Compound; Symmetry; System; Method; Remark; Result
In₂Ga₄Se₃Te₂S; -; 2D sheet; WC; doubtful; ionization potential (IP) 5.41 eV
orthorhombic zirconium titanate(100) slab; Pmn2₁, #31; 5.8-Å-thick slab; DFT (PBEsol); -; conduction band minimum below the vacuum level 3.42 eV